In3Ga2AsSb4 [R3m], -0.5% biaxial strain in the (0001) plane by PET-OMAD-S (machine-learned potential) => energy relative to the unstrained cell 0.420 meV/atom, mean in-plane stress, positive in tension -0.442 GPa
AuCuFe2O4 [P-6m2], ε_biax = +2.4% in the (0001) plane, all other strains zero by DFT-r2SCAN (remark: doubtful) => energy relative to the unstrained cell 11.67 meV/atom
InGa2 [I4/mmm], uniaxial strain ε = +2% along [100] by HSEsol (remark: doubtful: differences from other cells or methods may come from unequal k-meshes, smearings or other settings) => energy relative to the unstrained cell -0.525 meV/atom, uniaxial stress, positive in tension -1.145 GPa
Cd6S2SeTe3 [P3m1], -2.4% biaxial strain in the (10-10) plane by Stillinger-Weber (force field) => energy relative to the unstrained cell 10.28 meV/atom, mean in-plane stress, positive in tension -2.338 GPa
Sc2GeO5 [C2/c], uniaxial strain ε = +2% along [010] by SG4 => energy relative to the unstrained cell 2.587 meV/atom, uniaxial stress, positive in tension 3.464 GPa
MnCo4In3 [R-3m], biaxial ε_∥ = +0.5%, (0001) plane by DFT-r2SCAN (remark: doubtful) => energy relative to the unstrained cell 0.701 meV/atom, mean in-plane stress, positive in tension 1.382 GPa
Al5BNP3As2 [Pm], ε_biax = +2% in the (100) plane, all other strains zero by DFT-PBEsol => energy relative to the unstrained cell 9.319 meV/atom, mean in-plane stress, positive in tension 4.101 GPa
Li2CdSTe [P3m1], biaxial ε_∥ = +1.5%, (0001) plane by PET-OMat-S (machine-learned potential) => energy relative to the unstrained cell 2.102 meV/atom, mean in-plane stress, positive in tension 0.966 GPa